{"compound": "rutile magnesium difluoride(110) surface", "method": "r2SCAN", "ionisation energy [eV]": 9.29}